1. P on Si's site near the interface of HfO2/SiO2 on Si(001), top interface SiO2/Si(001), no. 1, 2.1 Å on the Si side: HISS (remark: one site in one model; one charge is only metastable; includes a wider rearrangement of the stack; the same calculation in HSE06 missed its lab check) thermodynamic charge-state transition energy (0/-1) from the top of the silicon valence band 1.52 eV
2. N on Si's site near the interface of nitrided SiO2 on Si(001), at a depth of 2.6 Å in the Si from interface 1: r2SCAN (remark: one site in one model; one charge is only metastable; includes a wider rearrangement of the stack; the same calculation in HSE06 missed its lab check) thermodynamic charge-state transition energy (-1/-2) from the top of the silicon valence band 0.95 eV
3. regular Si-Si bond with added OH near the interface of Si4O5N2 on Si(001), at a depth of 1.0 Å in the Si from interface 1: r2SCAN (remark: one site in one model; one charge is only metastable; a lower structure may be missing; its rebonding leaves an atom further out short of a bond; the defect moves or rebonds away from this site; the same calculation in HSE06 missed its lab check) thermodynamic charge-state transition energy (+1/0) from the top of the silicon valence band 1.31 eV